compound, symmetry, case, method, remark, result
amorphous Si3N4 with 4.3 NH2 and 4.3 NH per nm², -, "reaction BuCCH → C6H10* (in which the surface's Si-N bond parts; BuCCH = 1-hexyne), 1.16 nm² cell, gas at 10 Pa", transition-state theory on rev-vdW-DF2//r2SCAN+rVV10, this method missed its lab check on sticking probabilities; its edge-sharing tetrahedra may be unusually reactive; one patch of a glass that a learned potential made; the slab has a lower form; with estimated vibrations, "log10 of the net rate per site in s⁻¹, ignoring competing reactions (150 °C) -19.3; log10 of the net rate per site in s⁻¹, ignoring competing reactions (250 °C) -15.8; log10 of the net rate per site in s⁻¹, ignoring competing reactions (350 °C) -13.4; log10 of the net rate per site in s⁻¹, ignoring competing reactions (450 °C) -11.6"
bare TiSi₂ (C54) (001), -, "reaction HfCpCl3 → Hf(C5H5)Cl2* + Cl* (HfCpCl3 = trichloro(cyclopentadienyl)hafnium), 1.57 nm² supercell", r2SCAN+rVV10, not checked against measurements; other bonds change too; the slab has a lower form, reaction energy (from the separated reactants to the adsorbed products) -3.28 eV
free-standing (001) slab of polar orthorhombic (Pca21) HfO₂ with 6 cation layers, -, "polar axis ∥ c, 1×2 cell (52 Å²), OH⁻ adsorption on the (+) face and H⁺ adsorption on the (−) face, 3 each per cell", r2SCAN+rVV10, not checked against measurements, mean bond length of OH bound to 2 cations (at the polarization's positive face) 2.19 Å; mean Bader charge of OH bound to 2 cations (at the polarization's positive face) -0.68 e
Al(C₂H₅)₂F adsorbate on the Al/Ni-terminated NiAl(110) facet, -, -, rev-vdW-DF2, this method missed its lab check on binding energies, harmonic free energy of adsorption at 10 Pa (200 °C) -0.11 eV; harmonic free energy of adsorption at 10 Pa (300 °C) 0.18 eV; harmonic free energy of adsorption at 10 Pa (400 °C) 0.45 eV
a-Al₂SiO₅, -, -, DD-PBE0 on r2SCAN+rVV10 cells, a learned potential made the glass, calculated gap with tail states 7.94 eV
TlMo₆S₈, R3̄, -, r2SCAN, -, lattice constant a (hexagonal axes) 9.328 Å; lattice constant c (hexagonal axes) 11.709 Å
amorphous ternary oxide containing indium and zinc in a mole ratio of 1 to 1, -, "O atom (bonded to 3 In and 1 Zn; 2.77 Å from the defect) at interstitial H (charge -1; as H on metal; nearest metals In at 1.8 Å, Zn at 2.3 Å, Zn at 2.7 Å, Zn at 2.9 Å and Zn at 3.0 Å)", r2SCAN, such values missed their lab check; a learned potential made the glass; usually not the lowest form at this charge; includes a lasting rearrangement of the glass, quadrupole coupling C_Q of ¹⁷O 2.01 MHz; field-gradient asymmetry η 0.23
an isolated pair of neutral P and Sb atoms, -, "lowest electronic state found, classical scattering by the repulsive part of the potential, by centre-of-mass energy", scalar-relativistic r2SCAN, not checked against measurements; the basis may hold a barely bound electron too tightly, momentum-transfer cross section (at 3000 eV) 0.615 Å²
rock-salt Al₀.₇₅Sc₀.₂₅N doped with 8.33 at.% Ga (cation basis), -, "unstressed, disorder represented by a single Al₃₂Sc₁₂Ga₄N₄₈ quasirandom cell", r2SCAN+rVV10, -, effective coordination number of Al 5.9; mean bond length of Al 2.059 Å; effective coordination number of Sc 5.9; mean bond length of Sc 2.156 Å; effective coordination number of Ga 5.9; mean bond length of Ga 2.098 Å
alpha-quartz SiO₂, -, "As_Si-F_O, charge +1, spin 1/2, about C1 symmetry, nucleus: F with 1 Si at 1.58 Å, part of the defect, 2.97 Å from the atom with the most spin", PBEsol on HSE06 geometries, this charge is never the stable one; in a test radical the isotropic part was over 25% off the all-electron value, isotropic ¹⁹F hyperfine coupling a 15.4 MHz; axial ¹⁹F hyperfine coupling b (A∥ = a + 2b) 3.36 MHz
CH₃C(O)₂CHC(CH₃)O* → CH₃C(O)₂CHC(CH₂)O* + H* on Ru(101̄1), -, -, RPBE//rev-vdW-DF2, not checked against measurements, reaction energy (each species adsorbed separately) -0.44 eV
RuAl, Pm3̄m, "Pᵢ, most favorable position, P surrounded by 2 Al and 4 Ru atoms, supplied by PH₃ decomposition with H₂ evolution", RPBE on rescaled r2SCAN geometries, not checked against measurements, solution energy (without zero-point energy) 2.81 eV; solution energy (with zero-point energy from r2SCAN) 2.67 eV